Calculated properties

Crystal, Symmetry, Case, Theory, Remark, Result
Hf2TiSnS6Se2, Cm, -, r²SCAN+D3(BJ), -, volume per atom 22.5 A^3/atom
Ga4AlN3P2, C2, "(100) surface, 7.7 Å film", r²SCAN, "doubtful: the cells may differ in a second way, such as a distortion that only some of them made, so their differences needn't come from the stated change", E_vac − E_CBM 4.71 eV
SrB2MnO6, R-3, "neutral O monovacancy, 40-atom simulation cell, with respect to the elemental phases", MS1, doubtful: it includes the strain energy of another functional's geometry, formation energy 3.28 eV
cubic CaSiO3 perovskite, Pm-3m, "Pb substituting for Ca, 25% Pb", HSE, -, calculated maximum bandgap in the neighbourhood of the Fermi energy 5.090 eV; calculated electronic gap between occupied and empty levels 5.090 eV
Sr2Ni3, Immm, "(100) surface, 8.4 Å film", LDA, -, workfunction 2.89 eV
NiSiP2, P3m1, "(11-20) surface plane, 8.6 Å thin film", r²SCAN, -, surface energy σ 1.01 J/m2
Ti4SiN2, Cmcm, "substitutional O impurity at the N site, 1 in every 12 substituted", vdW-DF3-opt1, -, electronic density of states near the Fermi level (within about 0.4 eV) 0.532 states/eV per atom
Ca5Ga, P4/mmm, "(110) surface plane, 10.6 Å thin film", HSE, doubtful: it includes the strain energy of another functional's geometry, surface energy σ 0.49 J/m2